Computed values

A V(Bi)^0 center in LaBiO2Se [P4/mmm, no. 123] was studied in r2SCAN (remark: unsure), where its vacancy-induced change in total magnetic moment equals 0.00 Bohr magnetons.